DFT results

formula, symmetry, case, method, remark, electron band mass [m0]
Ti3ZrO8, P-4m2, -, r²SCAN, -, 0.91
O5 Pb2 W1, "Pnma, #62", -, GGA-PBE, -, 0.80
Ruddlesden–Popper Ba3Zr2O7, -, sheared by +1.5% between the [110] and [001] axes, optB88-vdW, -, 0.52
Hf5S6Se4, Cm, -3% biaxial strain in the (001) plane, rev-vdW-DF2, doubtful: the gap is so narrow that the bands may be inverted, 0.38
ordered MoS1.25Se0.75, "P3m1, #156", (0001) plane strained biaxially by -2.4%, optB88-vdW, -, 0.64
Li1 Na1 Nb1 O6 Ta1, "R3, #146", -, DFT-LDA, -, 1.06
Mg3P2, P-3m1, -, mBJ, -, 0.37
C6 Si5 Sn1, "P3m1, #156", under uniaxial strain of -3% in the [11-20] direction, GGA-PBE, doubtful: the gap is so narrow that the bands may be inverted, 0.43
ordered Sc0.75Ga0.25N, "R-3m, #166", lattice fixed to that of Sc3InN4, DFT-LDA, -, 0.35
Cd1 O8 W2 Zn1, "P2, #3", under uniaxial strain of -0.8% in the [100] direction, GGA-PBE, doubtful, 1.72
ordered Cd0.75Zn0.25I2, -, two-dimensional crystal, DFT-LDA, doubtful, 0.42
CsPbBr3, Amm2, -1.2% uniaxial strain along [010], DFT-LDA, -, 0.21